We ran HSE06 level and multiphonon plus radiative capture, with detailed balance on Mg–As in Ga32In4N36 and found that its temperature of the DLTS peak is 600 K.
When Hg in Al17Ga13In6N36 is calculated with HSE06 level and multiphonon plus radiative capture, with detailed balance, the temperature of the DLTS peak is 581 K.